triclinic KNa4Ca4(AsO4)4F (space group P1) by r2SCAN, at 300 K with vibrations → V(300 K) from r2SCAN with phonon contributions 13.69 Å³ per atom
rhombohedral LaY5Te4 (space group R-3m) by r2SCAN+rVV10 (remark: the magnetic order is undecided) → maximum on-site magnetic moment 0.34 μB, magnetic polarization J 0.00 T, unsigned degree of spin polarisation at E_F 0.00 %
tetragonal CoTaO4 (101) (space group P-421m), NSP calculation by DFT (r2SCAN) → γ_surf 1.6 J/m^2
tetragonal LiGa2Ge2 (101) (space group I-42d) by DFT (r2SCAN) → γ_surf 0.8 J/m^2
hexagonal LiPd2Be13B2 (space group P-6m2) by DFT (r2SCAN) → crystallographic density D_x 3.86 g cm⁻³, decomposition energy (negative if stable) 64 meV per atom, crystal binding energy relative to isolated atoms 4.17 eV per atom, density of states at the Fermi level 0.20 per eV per atom
cubic Lu3Cu3Sb4 (space group I-43d), temperature: 600, bands: hse06, carriers: holes, doping: 19 by AMSET without the carriers' screening of phonons (r2SCAN's bands fitted to HSE06's, with spin-orbit coupling) → thermoelectric power from AMSET for 10¹⁹ holes/cm³ at 600 K 440 μV/K, maximum p-type power factor at 600 K from AMSET 62.8 μW/(cm K²), (S²σ)_max for hole doping along the highest-PF axis (AMSET, T = 600 K) 62.8 μW/(cm K²), thermoelectric power factor (PF) anisotropy ratio, best/worst axis, with hole doping optimized for the best axis (AMSET, T = 600 K) 1.0, dimensionless figure of merit at 600 K, optimized over hole concentration, for an assumed phonon thermal conductivity 1.52
trigonal MgZnSeS (space group P3m1) by DFT (r2SCAN) → r2SCAN phonon thermal conductivity in the a direction at 300 K from Boltzmann transport theory 18.91 W/m-K, b-axis lattice thermal conductivity at 300 K from the Boltzmann transport equation with r2SCAN 18.91 W/m-K, c-axis lattice thermal conductivity at 300 K from the Boltzmann transport equation with r2SCAN 13.61 W/m-K, phonon mean free path at which the normalized cumulative κ_L reaches 0.5 (BTE with r2SCAN, T = 300 K) 106.8 nm, isotopically pure average lattice thermal conductivity at 300 K (r2SCAN, BTE) 18.01 W/m-K, r2SCAN BTE 4ph share of heat-carrying phonon scattering at T = 300 K 13.5 %
tetragonal Ir2MnSi (space group I4/mmm) by DFT (r2SCAN) → mean atomic volume 13 Å³ per atom
orthorhombic CoNi2Si6 (130) (space group Cmcm), NSP calculation by DFT-PBEsol → work function φ 4.9 eV
Cd2ZnTe3 (space group P42/mmc) by r2SCAN+rVV10 → shear modulus 7 GPa, E 20 GPa
Mg7Ge2Bi2 (space group P-4m2) by hybrid DFT (HSE06) → calculated VBM–CBM gap 0.8 eV
hexagonal LiTaW2ON4 (space group P-6c2) by DFT (r2SCAN) → mean atomic volume 10 Å³ per atom